When monoclinic AgCuIn (space group No. 9) is calculated with WC, the near-Fermi-level density of states (DOS, window half-width ≈ 0.4 eV) is 0.228 states/eV per atom.
When SnPb3 (space group Pm-3m) is calculated with WC, the near-Fermi-level density of states (DOS, window half-width ≈ 0.4 eV) is 0.485 states/eV per atom.